Computed values

[DFT (r2SCAN)] CoPt8 (I4/mmm), -0.75% equibiaxial strain in (001): density of states within about 0.2 eV of the Fermi level = 1.031 states/eV per atom, spin polarisation near the Fermi level = -16.65 %, largest spin moment on one atom = 2.340 μB, energy relative to the unstrained cell = 1.437 meV/atom, mean in-plane stress, positive in tension = -2.179 GPa